Simulation summary

At the r2SCAN+rVV10 level, perovskite SrTiO3:In,Nb (1 In_Ti + 1 Nb_Ti per 8 f.u.) (lowest arrangement found, stress-free, space group P1) (remark: not checked against measurements) shows an effective coordination number (ECN) of titanium of 5.7, a maximum atomic displacement of Ti relative to its ideal position of 0.13 Å, a mean bond distance around Nb of 1.971 Å, a smallest nearest-neighbor distance around Nb of 1.919 Å, an effective coordination number (ECN) of niobium of 5.9 and a maximum atomic displacement of Nb relative to its ideal position of 0.05 Å.